Calculated properties

Within WC, trigonal IrNi₃Ge₂ (space group No. 156) is found to have a density of electronic states g(E) within roughly 0.4 eV on either side of the Fermi level of 0.607 states/eV per atom.

trigonal GaAl₅N₅Sb (space group No. 156) ((0001)-plane biaxial strain: +0.75%) was studied in r2SCAN+rVV10, where its lattice parameter along the a axis equals 3.123 Å, its c lattice constant equals 18.78 Å, its ρ equals 4.148 g/cm3, its average nearest-neighbor distance ⟨dNN⟩ equals 1.975 Å, its shortest Sb–neighbor distance in the first coordination shell equals 2.764 Å and its first-shell Sb bond distance (max.) equals 3.123 Å.

hexagonal InB₂ (space group No. 191) was studied in PBEsol+SOC, where its density of electronic states g(E) within roughly 0.2 eV on either side of the Fermi level equals 0.274 states/eV per atom.

hexagonal Mo₂In₂C (space group No. 194) ((0001)-plane biaxial strain: -1%) was studied in BEEF-vdW, where its density of electronic states g(E) within roughly 0.2 eV on either side of the Fermi level equals 0.488 states/eV per atom, its strain-induced change in total energy equals 2.919 meV/atom and its half-trace of the in-plane stress tensor (compression negative) equals -2.662 GPa.

Within SG4, rhombohedral PbZnTe₂ (space group No. 160) ((0001)-plane biaxial strain: -1%) is found to have an electron band mass of 0.34 mₑ.

Within TASK, cubic MnZnGa₄O₈ (space group No. 216) ((111)-plane biaxial strain: +2%) is found to have a maximum local spin moment of 4.570 μ_B.

An atomically thin sheet of As₂Se₃ (biaxial in-plane strain ε = +2.4%) was studied in r²SCAN, where its lowest Γ-point phonon frequency excluding acoustic modes (imaginary reported as negative) equals 33.73 cm^-1.

trigonal Sn₄Si₃Ge (space group No. 156) was studied in HSE, where its lattice parameter along the a axis equals 4.260 Å, its c lattice constant equals 13.91 Å, its ρ equals 4.796 g/cm3, its average nearest-neighbor distance ⟨dNN⟩ equals 2.491 Å, its shortest Sn–neighbor distance in the first coordination shell equals 2.604 Å and its first-shell Sn bond distance (max.) equals 2.843 Å.